Simulation summary

- Hf4Se3S5 (space group Cm), sheet, 2 layers: PBE+D3(BJ) cleavage energy 0.45 J/m2
- CdI2-type platinum diselenide, 2D slab, 2 layers: PBE+D3(BJ) cleavage energy 0.70 J/m2